Computed values

compound; symmetry; theory; atomic volume [A^3/atom]
W2Mo3Ni; Pmmm; PET-OMat-S (machine-learned potential); 15.4